First-principles data

| Compound | Case | Functional | Remark | ¹⁷O quadrupole coupling constant (C_Q) [MHz] |
|---|---|---|---|---|
| a-InGaZnO4 (cooling rate 270 K/ps) | O atom (bonded to 1 In and 3 Zn; 3.61 Å from the defect) at an O vacancy (charge +2; the missing O was bonded to 1 In and 2 Zn; nearest metals Zn at 1.9 Å, Zn at 2.3 Å, In at 2.4 Å, Zn at 3.3 Å and In at 3.3 Å) | HSE06 on r2SCAN geometries | such values missed their lab check; a learned potential made the glass | 2.12 |